PBEsol gives LaLu3Ni4Sn2 (Amm2) a cell volume per atom of 18.9 Å^3/atom. LDA predicts that a neutral Cs interstitial in CsGaH4 (Pnma) (48-atom cell, from the pure elements) (remark: doubtful) has a formation energy of 1.28 eV.